Computed values

At the r²SCAN+rVV10 with HSE06 band edges level, Ta4N5(001)/CdTe(110) (remark: this method failed a lab check: a barrier's change between two metals on one substrate) shows an electron barrier of 0.374 eV and a hole barrier of 0.917 eV.
At the r²SCAN+rVV10 level, Im-3m Na(110) on Pnma Cr3C2(001), fit 2 shows a work of separation of 1.39 J/m², a shortest distance across of 2.80 Å and a contact potential of -1.85 eV.
At the r²SCAN+rVV10 level, a film of NaF(100) on cubic ZrO2(111) shows a work of separation of 0.603 J/m², a shortest distance across of 2.17 Å and an interface dipole of -1.92 eV.
At the r²SCAN+rVV10 level, a film of RbI(110) on TiO2(110) (P4_2/mnm) shows a work of separation of 0.300 J/m², a shortest distance across of 2.73 Å and an interface dipole of -0.376 eV.
At the r²SCAN+rVV10 with HSE06 band edges level, C2/m Al2O3(100) on Pbam Bi2Al4O9(100) shows a valence offset (film less substrate) of -2.35 eV and a conduction offset (film less substrate) of 0.432 eV.
At the r2SCAN meta-GGA level, the Ru2Si/Cd2SeTe(110) contact shows an interface energy of 1.33 J/m².
At the r²SCAN+rVV10 with HSE06 band edges level, a MgAl2O4(111)/Ca3Ti2O7(110) stack shows a valence offset (film less substrate) of 1.80 eV and a conduction offset (film less substrate) of 5.04 eV.
According to r²SCAN+rVV10 with HSE06 band edges, HfSi2(010)/rhombohedral Al2O3(11-23) (remark: this method failed a lab check: a barrier's change between two metals on one substrate) has an electron barrier of 3.53 eV and a hole barrier of 4.67 eV.
At the r²SCAN+rVV10 with HSE06 band edges level, a cubic GaN(110)/Ca2Si(100) stack shows a valence offset (film less substrate) of -1.84 eV and a conduction offset (film less substrate) of 0.492 eV.
According to r²SCAN+rVV10 with HSE06 band edges, Sn(100) deposited on La2SiO5(−101) has an electron barrier of 2.86 eV.
At the r2SCAN meta-GGA level, TiW7 (space group P4/mmm) shows a bulk modulus of 291 GPa.
According to r²SCAN+rVV10 with HSE06 band edges, a LaP(100)/CdTe(100) stack has a valence offset (film less substrate) of 0.683 eV and a conduction offset (film less substrate) of -0.534 eV.